When ErPtCu4 (F-43m) is calculated with PET-OMat-S (machine-learned potential), the bulk modulus K is 131 GPa.
We ran MACE-MPA-0 (machine-learned potential) on KSrZrNbO6 (#131) and found that its bulk modulus K is 153 GPa.
Measurements on TaC (Fm-3m) find a bulk modulus of 330 GPa (298 K, isothermal). When rock-salt tantalum carbide (#225) is calculated with optB86b-vdW, the bulk modulus K is 335 GPa.
We ran PET-OMat-S+D3(BJ) (machine-learned potential) on Bi2TiWO8 (#5) and found that its bulk modulus K is 141 GPa.